Computed values

## bare Rh(111), surface Rh atom (bonded to 9 Rh, and to N of the adsorbate; 0.1 Å above the adsorbate-free surface's top heavy atom; one of 4 alike) beside the adsorbed product of the step N2H4 → NH2* + NH2* (N2H4 dissociates at its N-N bond), coverage 1.01 per nm²
r²SCAN ΔSCF on r²SCAN+rVV10 geometries results
remark: the product may have lower forms
Rh 3d5/2 core-level binding energy (CLBE, Fermi-level reference, aligned to one measured peak): 307.15 eV
ΔEB(Rh 3d5/2) relative to the substrate line: -0.06 eV
Rh 3d5/2 XPS shift due to initial-state effects, measured from the substrate's own peak: -0.20 eV
ΔBE_final(Rh 3d5/2) vs. substrate peak: 0.14 eV